{"formula": "MgTe", "sg": "F-43m, #216", "case": "+6.75% shear, axes [001] and [110]", "xc": "r²SCAN", "mean distance to the nearest neighbour [Å]": 2.780, "shortest distance from Te to its first shell of neighbours [Å]": 2.780, "longest distance from Te to its first shell of neighbours [Å]": 2.826}